Simulation summary

Crystal	Space group	System	Functional	r_min(Nb–As), charge state q = +2 [Å]	Δr(Nb) from the lattice site, q = +2 [Å]
ordered In₀.₇₅Al₀.₂₅As	P4̄3m	Nb substitutional on Al (NbAl), ordered phase of the alloy	HSE06	2.48	0.01